When triclinic BiMn₆CoO₁₂ [P1, no. 1] is calculated with PBE+U, the lattice parameter a is 6.521 Å, the unit-cell edge length b is 6.522 Å and the c-axis lattice parameter is 6.559 Å.
Measurements on Sr2MnMoO6 ((NH4)3FeF6 type, Fm-3m) at ambient pressure find a = 7.98 Å and a density of 5.516 g/cm³ (X-ray density). When Sr2MnMoO6 [Fm-3m] (at 4.5 GPa) is calculated with PBE (remark: doubtful), the lattice parameter a is 7.757 Å, the theoretical density is 6.006 g/cm^3, the ⟨d_NN⟩ is 2.086 Å and the mean Mn-site bond distance (CN = 6) is 1.917 Å.
We ran PBE+D3(BJ) on trigonal Zn₂SbBr [P3m1, no. 156] (+1% uniaxial strain along [1-100]) and found that its lattice parameter a is 4.422 Å, its c-axis lattice parameter is 6.874 Å, its theoretical density is 4.792 g/cm^3, its ⟨d_NN⟩ is 2.588 Å, its smallest first-neighbour distance of bromine is 2.708 Å and its longest Br–neighbour distance in the first coordination sphere is 2.925 Å.
We ran PBEsol on rhombohedral ZnSnBi₂ [R3m, no. 160] and found that its lattice parameter a is 4.599 Å, its c-axis lattice parameter is 22.13 Å, its theoretical density is 7.402 g/cm^3, its ⟨d_NN⟩ is 2.772 Å, its smallest first-neighbour distance of zinc is 2.676 Å and its longest Zn–neighbour distance in the first coordination sphere is 2.828 Å.